DFT results

Task: estimate the PET-OMat-S (machine-learned potential) result for orthorhombic perovskite lanthanum vanadite(100) (film thickness 5.5 Å) (remark: not the ground state).
Answer: surface energy 1.06 J/m²

Q: What does optB88-vdW give for CaLaS2(110) in P4/mmm (film thickness 14.3 Å) (remark: doubtful: it includes the strain energy of another functional's geometry)?
A: The surface energy is 0.74 J/m².

Task: estimate the DFT (r2SCAN) result for Ca8Mg2Rh(001) in C2/m (film thickness 13.4 Å).
Answer: surface energy 0.53 J/m²

Task: estimate the DFT (PBEsol) result for BaO3PtSr(100) in C2/m (film thickness 19.4 Å).
Answer: surface energy 0.59 J/m²

Task: estimate the DFT (LDA) result for AuHfPt2(110) in P4/mmm (film thickness 9.7 Å) (remark: doubtful: it includes the strain energy of another functional's geometry).
Answer: surface energy 1.64 J/m²

Task: estimate the hybrid DFT (HSE06) result for RuTa2(110) in P4/mmm (film thickness 9.0 Å) (remark: doubtful: it includes the strain energy of another functional's geometry).
Answer: surface energy 2.69 J/m²

Task: estimate the DFT (LDA) result for Cu3Ni(001) in Pmmn (film thickness 17.2 Å) (remark: doubtful: it includes the strain energy of another functional's geometry).
Answer: surface energy 1.98 J/m²

Task: estimate the DFT (PBEsol) result for GaLa2NiSi2(100) in Imm2 (film thickness 8.3 Å).
Answer: surface energy 1.37 J/m²